With HSE06 on r2SCAN geometries, we obtain for a Ga atom (bonded to 5 O; 3.44 Å from the defect) at an O vacancy (charge 0; the missing O was bonded to 1 In and 2 Ga; nearest metals Ga at 1.7 Å, In at 1.9 Å, Ga at 2.4 Å, In at 3.3 Å and Ga at 3.4 Å) in amorphous InGaZnO4 (cooled at 3 K/ps) (remark: such values missed their lab check; a learned potential made the glass) a ⁷¹Ga quadrupole coupling constant (C_Q) of -9.8 MHz. Calculations on the (6 -1 1) face of RuAl (Pm-3m, cubic) (unreconstructed, vicinal to Al-ended (100), second lowest-energy edge termination in PBEsol at midway chemical potentials, whose least coordinated atom is Al with 4 neighbours, with 1 more Al atom per period than the crystal and its terraces would have) with RPBE on rescaled PBEsol geometries (remark: not checked against measurements) yield a γ_surf (chemical potentials midway between the pure elements' limits) of 1.61 J/m2. With HSE, we obtain for Sb on the Li site in LiNbO3-type LiTaO3 (with the pure elements as reservoirs) (remark: not checked against measurements) a formation energy with the Fermi level at midgap of 2.18 eV, a favoured charge state with the Fermi energy at the middle of the band gap of 4 e, an E_f(q = +4, E_F = E_VBM) of -8.79 eV and an E_f(q = +2, E_F = E_VBM) of -2.26 eV. Calculations on the gas-phase reaction AlH2(CH3) → AlH(CH2) + H2 with r2SCAN-D4//PBE0-D3(BJ) (remark: not checked against measurements) yield a reaction enthalpy at 298 K of 271.4 kJ/mol. Calculations on rutile NiF2 (P42/mnm) with rev-vdW-DF2 (remark: open d shells are described poorly without a U) yield a minimum F-F distance of 2.604 Å, a d_min(F-Ni) of 2.000 Å and a minimum Ni-Ni distance of 3.081 Å. With r2SCAN+rVV10, we obtain for F/Cu(110) with 5.6 F atoms nm⁻² adsorbed on the originally clean surface (0.72 nm² cell) a number of broken back bonds per cell of 0.0. With HSE06-D3(BJ)//r2SCAN+rVV10, we obtain for the reaction In(CH3)3(g) → In(CH3)2* + CH3* (dissociative adsorption) at two atoms of one trimer (bare As and bare As) on (2×2) reconstruction of clean GaAs(111)B (1.66 nm² cell) (remark: not checked against measurements) an adsorption energy of the reactant before it reacts (negative values mean binding) of -0.77 eV and a reaction energy at the most stable site found, from separated reactants to product of -1.48 eV. With detailed balance with unit sticking on RPBE//rev-vdW-DF2, we obtain for CpH adsorbed on Ni/Si-terminated NiSi(010) (axes b < a < c) (remark: the same calculation in rev-vdW-DF2 missed its lab check on binding energies) a lg(k_des/s⁻¹) at T = 200 °C of 8.3, a lg(k_des/s⁻¹) at T = 300 °C of 10.1 and a lg(k_des/s⁻¹) at T = 400 °C of 11.4.